Calculated properties

| formula | symmetry | functional | remark | energy of mixing from SrMg5Se6 and SrMg5S6 in the C2/m structure [meV/atom] |
|---|---|---|---|---|
| monoclinic Mg5S4Se2Sr | C2, No. 5 | LDA | doubtful: it includes the strain energy of another functional's geometry | 9.987 |
| triclinic Mg5S5SeSr | P1, No. 1 | LDA | doubtful: it includes the strain energy of another functional's geometry | 6.139 |